* PdAlSn (F-43m): MS2 (remark: doubtful: it includes the strain energy of another functional's geometry) excess enthalpy over a mechanical mixture of Fm-3m PdAl2 and Fm-3m PdSn2 -12.64 meV/atom